bond-cleaving attack of water, assisted by H3PO4, on the Si–O bond of the SiON cluster model SiF3-OSi(NH2)3 in the aqueous phase, explicit solvation by 3 further H2O, 1 mol dm⁻³ etchant, by an associative mechanism by PBE0-D3(BJ)/SMD//B3LYP-D4 (remark: this method missed its lab check) => G(TS5) − G(separated reactants) for H transfer at 25 °C 7.3 kJ mol⁻¹, Gibbs free energy of the fifth intermediate (adduct) relative to the separated reactants at 25 °C -0.1 kJ mol⁻¹, free energy of the sixth transition state (Si-O bond breaking) relative to the isolated reactants at 25 °C 8.4 kJ mol⁻¹, relative Gibbs energy of the post-reaction complex (25 °C, separated reactants as zero) -23.8 kJ mol⁻¹
initially bare (110)-oriented rutile SnO2 after a surface uptake of 3.1 × 10¹⁴ HCl/cm², A = 1.29 nm² per surface cell by r2SCAN+rVV10 (remark: sensitive to the slab's thickness) => mean net atomic charge (Bader) before modification, surface Sn that gains 1 added Cl neighbours 2.53 e, final-state mean Bader charge of surface tin bonded to 1 added Cl 2.53 e, average backbond length to O before the modification for surface Sn bound to 1 of the added Cl (intact backbonds only) 2.035 angstrom, ⟨d(Sn–O)⟩ of the intact back bonds after modification for surface Sn bonded to 1 of the added Cl atoms 2.080 angstrom
gas-phase dissociative ionization e⁻ + Si(allyl)Me3 → Si(allyl)Me2 + CH3⁺ + 2 e⁻ by r2SCAN-D4//ωB97X-D3(BJ) (remark: not checked against measurements) => thermodynamic threshold (T = 0 K) 13.62 eV
hydroxylated (101) face of α-cristobalite SiO2 with 4.9 OH nm⁻² present as single silanols, band of the antisymmetric C-H stretch of CH3 bonded to O (6 modes per cell) at the reacting site after the step O-H* + Hf(OMe)4 → O-Hf(OMe)3* + MeOH, A_cell = 1.6 nm² by PBEsol (remark: not checked against measurements; the product may have lower forms; rough, from few k-points) => IR band intensity per simulation cell (sum over both field directions parallel to the surface) 110 km/mol
an O vacancy with added H near the interface of amorphous HfO2 on amorphous In3GaZn2O8, 2.0 Å into the amorphous HfO2 from interface 1 by HISS (remark: one site in one model; shallow levels aren't counted; the passivant doesn't stay bonded at the defect; its depth differs with its charge) => lowest-formation-energy charge state across the whole amorphous In3GaZn2O8 band gap 3 e
hydrogenated amorphous silicon nitride (SiN:H) with 20% H (modelled as Si44N62H26), reaction Si-H + H2 → Si-H + H2 of one molecule with one Si-H bond, at one 1.45 Å bond picked as typical, with the attacked Si bonded to 1 H and 3 N, and the leaving H to 1 Si by PBE0-D3(BJ) on r2SCAN+rVV10 geometries (remark: the glass is a bond-switching model) => theoretical band gap at Γ of the host cell before the molecule is added 5.71 eV, theoretical Eg(Γ) of the cell in the reactant complex 5.76 eV, theoretical HOMO–LUMO gap of the product cell at Γ 5.71 eV
HfO2 in the tetragonal P42/nmc structure with La replacing 3.12% of the cations and F replacing 1.56% of the anions, zero stress, one Hf31LaO63F special quasirandom structure (SQS) by r2SCAN+rVV10 (remark: the tetragonal cell is distorted, and is tetragonal only on average) => density (ρ) 10.377 g cm⁻³, effective frequency of the polar lattice vibrations 184 cm⁻¹
isolated Sr⁰–Mo⁰ atom pair, pair energy minus the sum of the isolated-atom energies, lowest state found by scalar-relativistic PBE0 (remark: not checked against measurements) => two-body interaction energy at 2.4 Å separation 0.798 eV, two-body interaction energy at 2.6 Å separation 0.481 eV, two-body interaction energy at 2.8 Å separation -0.049 eV, two-body interaction energy at 3 Å separation -0.344 eV